## a single Bi adatom on W(100)
r²SCAN+rVV10 results
remark: the slab's magnetism may be an artefact
nearest-neighbor W distance at the saddle point of the minimum-barrier hop: 2.81 Å
height above the topmost atom of the clean surface at the saddle point of the lowest-barrier hop: 2.25 Å
q_Bader at the saddle point of the easiest hop: -0.31 e
magnitude of the adatom's Hirshfeld magnetic moment (spin only) at the easiest hop's transition state: 0.01 μB